Calculated properties

Within B3LYP-D4/C-PCM with 12 explicit outer waters, aqueous [Au(C3H2O4)(OH)(H2O)] (square planar, singlet, ligand bound by 2 carboxyl O; ligand, in any protonation state: malonate) is found to have an average Au–O bond distance for coordinated carboxy groups of 2.004 Å, an average Au–O(hydroxide) bond length of 1.973 Å, a mean Au–O(aqua) distance of 2.019 Å, a H-bond count with outer waters (solute as donor) of 3 and a number of H-bonds accepted from outer-shell waters of 4.